Fe-Ni-Au compound FeNiAu2 (P4mm), Ag(Ni) center, 1-in-8 replacement | BEEF-vdW | D(E) averaged from about 0.4 eV below to about 0.4 eV above EF 0.724 states/eV per atom | spin polarisation near the Fermi level -56.81 % | total magnetic moment per cell 25.82 μ_B | maximum spin magnetic moment on a single atom 2.775 μ_B
BiSbSeTe2 (Cm), atomically thin sheet, layer number N = 1 | r2SCAN+D4 | ionization potential 5.23 eV
cadmium aluminum tin oxide (CdAl2SnO6) (P-3m1), In(Cd) center, 1-in-4 replacement | r²SCAN | substitution energy E_sub -2.30 eV
Sr-Ni-Al compound SrNiAl2 (R3m), (11-20) surface, 4.2-Å-thick slab | r²SCAN | mean NN distance 2.532 Å | slab thickness between the outermost nuclei 2.454 Å | minimum interatomic distance 2.369 Å
InGaAlSb3 (P3m1), Hg substituting for In (site 1 of 2), 1 in 6 | r²SCAN | unit-cell parameter a 4.435 Å | c-axis lattice parameter 21.82 Å | average bond length at the dopant site (4 nearest neighbors) 2.760 Å | per-atom volume change ΔV/V0 -0.367 %
Nb-Co-Al compound NbCoAl5 (P4/mmm), neutral V(Nb) center, relative to the pure elements, supercell of 28 atoms | GGA-PBEsol (remark: doubtful) | formation enthalpy 0.62 eV
CCl2Lu2 (R-3m), atomically thin sheet, 2L | r2SCAN+D3(BJ) | E_vac − E_CBM 4.61 eV
Al2B2CaO7 (R32), In(Al) center, 1-in-8 replacement | HISS | theoretical widest gap in the density of states around EF 6.937 eV | theoretical occupied-unoccupied gap 6.937 eV
HfSeTe (C2/m), atomically thin sheet, 3L | r2SCAN+D3(BJ) | mean NN distance 2.736 Å | vertical distance between the top and bottom atoms 16.72 Å | average layer spacing d_avg 6.568 Å
BaMn2PAs (I4mm), (100) surface, 5.7 Å film | r²SCAN | D(E) averaged from about 0.2 eV below to about 0.2 eV above EF 0.438 states/eV per atom | spin polarisation near the Fermi level -0.52 % | maximum spin magnetic moment on a single atom 3.224 μ_B
Rh-Pt-Zn compound RhPt2Zn3 (P4/mmm), (101) surface, 11.4-Å-thick slab | r2SCAN+SOC | surface formation energy 1.98 J/m²
Ta-Nb-Mo compound TaNb2Mo3 (Amm2), (010) surface, 6.4-Å-thick slab | HSE06 | theoretical band gap 0.00 eV
HfZrVS6 (Cm), sheet, 1 layer | HSEsol | net magnetic moment μ 0.11 μ_B/atom
aluminum tin sulfide (AlSnS2) (I4/mcm), (100) surface, 15.6-Å-thick slab | LDA | surface formation energy 0.25 J/m²
L12 PdCu3 (Pm-3m), Mo substituting for Pd, 1 in 8 | r2SCAN+SOC | D(E) averaged from about 0.4 eV below to about 0.4 eV above EF 0.472 states/eV per atom
cadmium zinc sulfide (CdZnS2) (Pmn2_1), (110) surface, 3.4-Å-thick slab | r²SCAN | surface formation energy 0.34 J/m²
Rb2LiAs (Cmcm), (010) surface, 20.5 Å film | HSE06 (remark: doubtful: the run may have ended in a false, metastable or unconverged electronic or spin state) | E_vac − E_CBM 1.87 eV
Mg5Zn (P-6m2), (11-20) surface, 9.4 Å film | GGA-PBEsol (remark: doubtful) | D(E) averaged from about 0.2 eV below to about 0.2 eV above EF 0.457 states/eV per atom
PbO (P212121), In substituting for Pb (site 2 of 2), 1 in 16 | r²SCAN | total magnetic moment per cell 1 μ_B | maximum spin magnetic moment on a single atom 0.118 μ_B
Nb-Ni-Sn compound NbNiSn (F-43m), (110) surface, 12.6-Å-thick slab | r2SCAN+rVV10 | D(E) averaged from about 0.2 eV below to about 0.2 eV above EF 0.584 states/eV per atom
Al3As4In3Sb2 (Cm), neutral V(Sb) center (next to 4 Al), relative to the pure elements, supercell of 36 atoms | revTPSS (remark: doubtful: it includes the strain energy of another functional's geometry) | formation enthalpy 2.98 eV
Y-Pd-In compound Y3Pd2In3 (P31m), neutral V(Y) center, 24-atom supercell | GGA-PBEsol | D(E) averaged from about 0.4 eV below to about 0.4 eV above EF 0.619 states/eV per atom
yttrium iodide (YI3), neutral V(I) center (2-fold site) in a sheet, 32-atom host supercell, I-rich regime | HSE06 (remark: doubtful: it includes the strain energy of another functional's geometry) | formation enthalpy 2.88 eV
cesium rubidium potassium bromide (CsRbK4Br6) (C2/m) | HSE06 | electron effective mass m* 0.38 mₑ